Simulation summary

optB88-vdW gives the SnInAg (11-20) surface (R3m) (8.4 Å thick) (remark: doubtful: it includes the strain energy of another functional's geometry) a surface energy of 0.4 J/m2.
PBEsol predicts that the Sn2Al3RhLa3 (10-10) surface (P-62m) (12.9 Å thick) has a surface energy of 0.9 J/m2.